Simulation summary

Crystal, Symmetry, experiment, Method, Result
HfSiSe, I4/mmm, "HfSiSe (tetragonal, P4/nmm): density = 8.65 g/cm³ (X-ray density)", r2SCAN+rVV10, crystallographic density Dx 8.44 g cm⁻³; energy above the convex hull of competing phases 53 meV per atom; cohesive energy 5.81 eV/atom; density of states at the Fermi level 0.16 per eV per atom
CuP2O6, C2/c, -, DFT (r2SCAN), crystallographic density Dx 3.34 g cm⁻³; energy above the convex hull of competing phases 32 meV per atom; cohesive energy 5.02 eV/atom
Cr4 F2 O5, "P-1, No. 2", -, r2SCAN+U+rVV10, crystallographic density Dx 4.84 g cm⁻³; energy above the convex hull of competing phases 71 meV per atom
Ir6 O19 Sr4, "I23, No. 197", -, DFT (r2SCAN), crystallographic density Dx 7.53 g cm⁻³; energy above the convex hull of competing phases -16 meV per atom; cohesive energy 5.14 eV/atom; density of states at the Fermi level 0.20 per eV per atom
Cd1 Mg14 Pb1, "P-3m1, No. 164", -, DFT (r2SCAN), crystallographic density Dx 2.97 g cm⁻³; energy above the convex hull of competing phases 52 meV per atom; cohesive energy 1.74 eV/atom; density of states at the Fermi level 0.41 per eV per atom
Ag3 As2 O6, "P63/mcm, No. 193", -, DFT (r2SCAN), crystallographic density Dx 6.80 g cm⁻³; energy above the convex hull of competing phases 86 meV per atom; cohesive energy 3.67 eV/atom; density of states at the Fermi level 0.13 per eV per atom
PbSn2O4, P42/mbc, -, DFT (r2SCAN), crystallographic density Dx 6.73 g cm⁻³; energy above the convex hull of competing phases 419 meV per atom; cohesive energy 4.14 eV/atom
As1 S3 Sm3, "R3c, No. 161", -, r2SCAN+rVV10, crystallographic density Dx 6.64 g cm⁻³; energy above the convex hull of competing phases 26 meV per atom
In2 N7 P3, "C2/c, No. 15", -, DFT (r2SCAN), crystallographic density Dx 5.21 g cm⁻³; energy above the convex hull of competing phases 108 meV per atom; cohesive energy 4.37 eV/atom
Cu2 Nb3 O10, "Pbcn, No. 60", -, DFT (r2SCAN), crystallographic density Dx 5.71 g cm⁻³; cohesive energy 5.89 eV/atom; density of states at the Fermi level 0.261 per eV per atom
Co1 Pt3 Sn4, "Cmce, No. 64", -, DFT (r2SCAN), crystallographic density Dx 11.90 g cm⁻³; energy above the convex hull of competing phases 58 meV per atom; cohesive energy 4.76 eV/atom; density of states at the Fermi level 0.44 per eV per atom
Co16 Lu15 Ni17, "F-43m, No. 216", -, DFT (r2SCAN), crystallographic density Dx 11.00 g cm⁻³; energy above the convex hull of competing phases 35 meV per atom; cohesive energy 4.88 eV/atom; density of states at the Fermi level 0.64 per eV per atom
Hg2GeSiP4, I-4, -, r2SCAN+rVV10, crystallographic density Dx 4.84 g cm⁻³; energy above the convex hull of competing phases 127 meV per atom; cohesive energy 3.01 eV/atom
Cd1 Ni8 Si13 Zn2, "F-43m, No. 216", -, DFT (r2SCAN), crystallographic density Dx 5.55 g cm⁻³; cohesive energy 4.54 eV/atom; density of states at the Fermi level 0.23 per eV per atom
Hg3 Mg8 Tc1 Te12, "P1, No. 1", -, r2SCAN+rVV10, crystallographic density Dx 4.98 g cm⁻³; energy above the convex hull of competing phases 109 meV per atom; cohesive energy 2.87 eV/atom
AgMgGe22O46, P2/m, -, r2SCANh, crystallographic density Dx 6.11 g cm⁻³; energy above the convex hull of competing phases 65 meV per atom